First-principles data

amorphous InGaZnO4, O atom (bonded to 1 In and 3 Zn; 2.53 Å from the defect) at an O vacancy (charge +2; the missing O was bonded to 2 In, 1 Ga and 1 Zn; nearest metals In at 2.3 Å, Zn at 2.4 Å, In at 2.5 Å, Ga at 2.8 Å and Zn at 3.3 Å); HSE06 on r2SCAN geometries (remark: such values missed their lab check; a learned potential made the glass); quadrupole coupling C_Q of ¹⁷O: 2.17 MHz